At the HSE06 level, Cd5STe4 [I-4] (+2.25% shear strain between [001] and [110]) shows a mean distance to the nearest neighbour of 2.701 Å, a shortest distance from Te to its first shell of neighbours of 2.822 Å and a longest distance from Te to its first shell of neighbours of 2.858 Å. According to PBEsol, MnRuAl [P4/nmm] (on the lattice of MnFeAl) has a mean distance to the nearest neighbour of 2.416 Å and a mean distance from the Ru site to its 8 nearest neighbours of 2.536 Å.